Simulation summary

[ωB97X-D3(BJ)] gaseous As(OEt), name: ethoxoarsenic: d(As–O) = 1.769 angstrom
[B3LYP-D4/C-PCM] first transition state in the aqueous cleavage of the As-O bond of As(OH)2-OAs(OH)2 (a cluster model of the native oxide of a III-V compound of As) by F⁻, 3 further explicit waters, etchant at 1 mol/L, associative path; at this point: As-F forms (remark: the vibrations don't confirm a saddle): As-O bond distance (bond to the leaving group) = 1.860 angstrom, incipient As–F bond length = 2.482 angstrom, entering group–reaction centre–leaving group angle = 168 °